First-principles data

[SevenNet-l3i5 (machine-learned potential)] corundum vanadium(III) oxide(0001) surface (space group #167), slab thickness = 7.1 Å: surface energy = 1.29 J/m²
[GGA-PBE] TaNbW2O8 (space group Cmmm), (010) surface, 10.4 Å film (remark: doubtful: it includes the strain energy of another functional's geometry): surface energy = 1.34 J/m²
[MACE-MPA-0 (machine-learned potential)] θ-aluminum oxide(100) surface (space group #12), slab thickness = 11.5 Å: surface energy = 0.63 J/m² [lab value: Al2O3 (phase not stated): mean surface energy 0.9 J/m²]
[PET-MAD-S 1.6 (machine-learned potential)] YScInN3 (yttrium scandium indium nitride) (space group #107), (110) surface, slab thickness = 9.3 Å: surface energy = 1.04 J/m²
[PBEsol+D3(BJ)] orthorhombic barium bromide(001) surface, slab thickness = 14.8 Å (remark: doubtful: it includes the strain energy of another functional's geometry): surface energy = 0.45 J/m²
[SevenNet-0 (machine-learned potential)] CdO (cadmium oxide) (space group #225), (001) surface, slab thickness = 4.8 Å: surface energy = 0.52 J/m² [lab value: CdO (Fm-3m): mean surface energy 0.5 J/m² (rough surface enthalpy from heat of dissolution of powder, heat of solution calorimetry)]
[GGA-PBE] LaFeSi (space group P4/nmm), (100) surface, 8.1 Å film (remark: doubtful: it includes the strain energy of another functional's geometry): surface energy = 1.45 J/m²
[r2SCAN+D3(BJ)] Li2ClF(110) surface (space group #123), slab thickness = 9.5 Å (remark: doubtful: it includes the strain energy of another functional's geometry): surface energy = 0.08 J/m²